First-principles data

ordered Hf₁.₅Zr₀.₅N (space group #71) was studied in PBEsol, where its density of states within about 0.4 eV of the Fermi level equals 0.441 states/eV per atom. Within PBE, In₆SbBi₅ (space group #25) ((001) in-plane biaxial strain of +1%) (remark: doubtful) is found to have a density of states within about 0.4 eV of the Fermi level of 0.323 states/eV per atom. Ge₃NbSe₈ (space group #221) (under 4.5 GPa pressure) was studied in LAK, where its density of states within about 0.4 eV of the Fermi level equals 0.572 states/eV per atom. thiospinel CuCo₂S₄ (under 5 GPa pressure) was studied in LDA, where its density of states within about 0.4 eV of the Fermi level equals 0.451 states/eV per atom. ScSn₂ (space group #141) was studied in revPBE, where its density of states within about 0.4 eV of the Fermi level equals 0.496 states/eV per atom. Within r2SCAN, Pt2Si (space group Pnma) is found to have a density of states within about 0.4 eV of the Fermi level of 0.148 states/eV per atom. YAl2P (space group P6222) was studied in r2SCAN, where its density of states within about 0.4 eV of the Fermi level equals 0.500 states/eV per atom. Be₁₂Ti (space group #139) was studied in MS2, where its density of states within about 0.4 eV of the Fermi level equals 0.211 states/eV per atom. Ta₃WC₂ (space group #164) (P3̄m1 ordered phase, 12% dissimilar pairs) was studied in r2SCAN, where its density of states within about 0.4 eV of the Fermi level equals 0.299 states/eV per atom and its energy relative to the P3m1 order equals 8.851 meV/atom. Fe2PtNi (space group P4mm) was studied in PBEsol, where its density of states within about 0.4 eV of the Fermi level equals 0.836 states/eV per atom, its spin polarisation near the Fermi level equals -44.45 % and its largest spin moment on one atom equals 2.757 μB. Within PBE+D3(BJ), HfSeTe (space group #12) (Cm ordered phase, 58% dissimilar pairs) is found to have a density of states within about 0.4 eV of the Fermi level of 0.181 states/eV per atom and an energy relative to the P3m1 order of -0.326 meV/atom. Within PBE, Ti₃B₂Si (space group #194) (using the Ti₃C₂Si cell parameters) is found to have a density of states within about 0.4 eV of the Fermi level of 0.550 states/eV per atom. Within PBEsol, MgCu2O3 (space group Pmmn) (+1.5% biaxial strain in the (001) plane) is found to have a density of states within about 0.4 eV of the Fermi level of 0.361 states/eV per atom, an energy relative to the unstrained cell of 3.301 meV/atom and a mean in-plane stress, positive in tension of 3.786 GPa. Within PBEsol, Fe₉PtPd₂ (space group #65) is found to have a density of states within about 0.4 eV of the Fermi level of 1.127 states/eV per atom, a spin polarisation near the Fermi level of -45.40 % and a largest spin moment on one atom of 2.636 μB. Within LDA, ordered NiP₀.₅As₀.₅ (space group #38) (ε_[010] = +1.5%, uniaxial) is found to have a density of states within about 0.4 eV of the Fermi level of 0.550 states/eV per atom. rocksalt InSb was studied in WC, where its density of states within about 0.4 eV of the Fermi level equals 0.606 states/eV per atom.